DFT results

## ε-Bi2O3 (space group Pccn), +3% biaxial strain in the (100) plane, other dimensions held
r2SCAN results
remark: without LO-TO splitting
ω_max(Γ): 604 1/cm

## HgBaSbH (space group P4/nmm), in the unit cell of BaHgAsH
HSE06 results
remark: doubtful: it relaxed to a cell whose proportions differ from the given one's by over 8%; without LO-TO splitting
ω_max(Γ): 806 1/cm